Computed values

DFT (PBEsol) run on ScS2 (C2/m) finished: enthalpy of formation = -1.6 eV/atom
DFT (PBEsol) run on Sr₃Al₃Si₂VO₁₄ (P321) finished: bulk modulus = 108 GPa
vdW-DF2 run on Hg3Zn2Se5 (Cm), +3% uniaxial strain along [100], other dimensions held finished: ΔE vs. the undeformed cell = 5.118 meV per atom, uniaxial stress (+ tensile, − compressive) = 1.816 GPa
vdW-DF3-opt2 run on Sc₆C₂N (C2/m) finished: DOS near E_F (about ±0.2 eV) = 0.659 states/eV per atom
r2SCAN-L run on Ti-W-Co compound Ti₅WCo₄ (P4/mmm), at a pressure of 10 GPa finished: DOS near E_F (about ±0.2 eV) = 1.002 states/eV per atom
BEEF-vdW run on Mo4MnGaSe8 (F-43m), -1% biaxial strain in the (111) plane finished: calculated energy band gap = 0.0 eV
r2SCAN meta-GGA run on Mo₃Se₂S₂ (C2/m) finished: calculated energy band gap = 0.0 eV
HSE06@PBE run on LaLuO₃ (lanthanum lutetium oxide) (P3m1), (112̄0)-plane biaxial strain: +1.6%, cell clamped out of plane finished: calculated energy band gap = 5.8 eV; vs experiment: unstrained LaLuO3 (perovskite, Pnma): optical gap 5.6 eV
r2SCAN meta-GGA run on Zr5Bi (Cmmm) finished: DOS near E_F (about ±0.2 eV) = 1.042 states/eV per atom
HSE06 hybrid DFT run on In₂SnGeP₄ (Fmm2), biaxially strained by -3% in the (001) plane finished: DOS near E_F (about ±0.2 eV) = 0.085 states/eV per atom
DFT (PBEsol) run on CaCd₂P₂ (calcium cadmium phosphide) (P3̄m1) (remark: doubtful) finished: ε(0) = 22
DFT (PBEsol) run on Sr2PdLiAs2 (Amm2) finished: a-axis lattice constant = 8.543 angstrom, length of lattice vector b = 4.313 angstrom, c = 7.489 angstrom, density ρ = 5.277 g/cm³, mean distance to the closest neighbouring atom = 2.749 angstrom